Computed values

Task: estimate the r²SCAN+U result for BaTb₂NiO₅ [Immm].
Answer: Bader volume averaged over Ba sites 23.1 Å³, Bader volume averaged over Tb sites 13.7 Å³, Bader volume averaged over Ni sites 8.5 Å³ and Bader volume averaged over O sites 13.1 Å³

Task: estimate the r²SCAN result for Sc₄MgAgGa₂ [R3̄m].
Answer: Bader volume averaged over Sc sites 13.0 Å³, Bader volume averaged over Mg sites 9.7 Å³, Bader volume averaged over Ag sites 27.6 Å³ and Bader volume averaged over Ga sites 34.5 Å³

Q: What does r²SCAN give for PdGa₂Al₈ [C2/m]?
A: The Bader volume averaged over Pd sites is 23.6 Å³, the Bader volume averaged over Ga sites is 19.5 Å³ and the Bader volume averaged over Al sites is 13.9 Å³.

Task: estimate the r²SCAN result for ordered Sr₀.₅Ca₀.₅Cu₂ [Immm].
Answer: Bader volume averaged over Sr sites 19.1 Å³, Bader volume averaged over Ca sites 14.8 Å³ and Bader volume averaged over Cu sites 22.6 Å³

Task: estimate the r²SCAN result for TaCrGaC [P3̄m1].
Answer: Bader volume averaged over Ta sites 13.8 Å³, Bader volume averaged over Cr sites 9.9 Å³, Bader volume averaged over Ga sites 18.7 Å³ and Bader volume averaged over C sites 10.7 Å³

Task: estimate the r²SCAN result for La2MgMnSe5 [Cmc21].
Answer: Bader volume averaged over La sites 21.8 Å³, Bader volume averaged over Mg sites 6.2 Å³, Bader volume averaged over Mn sites 13.5 Å³ and Bader volume averaged over Se sites 31.9 Å³

Q: What does r²SCAN give for BaInGe [P3m1]?
A: The Bader volume averaged over Ba sites is 30.1 Å³, the Bader volume averaged over In sites is 32.1 Å³ and the Bader volume averaged over Ge sites is 33.0 Å³.

Task: estimate the r²SCAN+rVV10 result for Sr₂NiSb₂ [C2/m].
Answer: Bader volume averaged over Sr sites 20.8 Å³, Bader volume averaged over Ni sites 21.1 Å³ and Bader volume averaged over Sb sites 40.6 Å³

Task: estimate the r²SCAN result for Ta6S [P-1].
Answer: Bader volume averaged over Ta sites 17.6 Å³ and Bader volume averaged over S sites 16.5 Å³

Task: estimate the r²SCAN+U result for Ag₂CrO₂(PO₄) [C2/m].
Answer: Bader volume averaged over Ag sites 18.4 Å³, Bader volume averaged over Cr sites 6.6 Å³, Bader volume averaged over P sites 2.8 Å³ and Bader volume averaged over O sites 12.7 Å³

Q: What does r²SCAN give for MgZr₂Se₄ [P2/m]?
A: The Bader volume averaged over Mg sites is 5.9 Å³, the Bader volume averaged over Zr sites is 14.3 Å³ and the Bader volume averaged over Se sites is 31.4 Å³.

Q: What does r²SCAN+rVV10 give for Ag₅AlCl₈ [I4̄m2]?
A: The Bader volume averaged over Ag sites is 22.7 Å³, the Bader volume averaged over Al sites is 4.6 Å³ and the Bader volume averaged over Cl sites is 31.3 Å³.

Task: estimate the r²SCAN result for CaMg3Ga2 [C2/m].
Answer: Bader volume averaged over Ca sites 16.3 Å³, Bader volume averaged over Mg sites 9.3 Å³ and Bader volume averaged over Ga sites 46.3 Å³

Q: What does r²SCAN+rVV10 give for C₂₄H₂₀N₂O₁₀Pb₂ [P1̄]?
A: The Bader volume averaged over N sites is 16.0 Å³, the Bader volume averaged over H sites is 5.7 Å³, the Bader volume averaged over Pb sites is 23.9 Å³, the Bader volume averaged over C sites is 8.7 Å³ and the Bader volume averaged over O sites is 16.2 Å³.

Task: estimate the r²SCAN result for Y₂CoSi [Amm2].
Answer: Bader volume averaged over Y sites 17.1 Å³, Bader volume averaged over Co sites 24.9 Å³ and Bader volume averaged over Si sites 27.5 Å³

Q: What does r²SCAN+U give for pyrochlore Lu₂V₂O₇ [Fd3̄m]?
A: The Bader volume averaged over Lu sites is 11.5 Å³, the Bader volume averaged over V sites is 6.9 Å³ and the Bader volume averaged over O sites is 12.1 Å³.